First-principles data

At the r2SCAN level, HfCrMn (Pm) shows a resistivity–mean free path product along the worst axis of 36.9 ×10⁻¹⁶ Ω m² and a degree of transport spin polarisation of 21 %. At the r2SCAN level, ordered Li2ZnGe0.5Si0.5 (P-6m2) shows a heat of formation of -0.35 eV/atom. At the r2SCAN level, 193Ir Mössbauer spectroscopy of ScIrPdGa (F-43m) shows an Ir isomer shift relative to Ir metal of 0.49 mm/s and a quadrupole splitting ΔE_Q of Ir of 0.00 mm/s. According to r2SCAN, K3VO3S (P21/m) has an effective mass of electrons along the crystallographic b axis of 4.5 m0, an effective mass of electrons at an angle of 12° to the crystallographic a axis of 7.1 m0 and a conduction-band effective mass at 12° from the normal to the (001) plane of 11 m0. According to r²SCAN+rVV10, Sr4Pt2Bi5 (P2/m) has a density of states at the Fermi energy of 0.39 per eV per atom. At the r2SCAN level, Mg14CoGa (Amm2) shows a Co 3d PDOS at E_F (states/eV/Co atom) of 0.51, a Ga 4s PDOS at E_F (states/eV/Ga atom) of 0.082 and a Ga 4p PDOS at E_F (states/eV/Ga atom) of 0.42. According to r²SCAN+rVV10, (C10H6)(C8H4N2) (P-1) has a C45 of -11.1 GPa, a C46 of 9.7 GPa and a C56 of -7.1 GPa. According to r2SCAN, Y2RuZn2 (Immm) has a 450 nm reflectance of 48 %, a 550 nm reflectance of 48 %, a 633 nm reflectance of 50 % and a 650 nm reflectance of 50 %.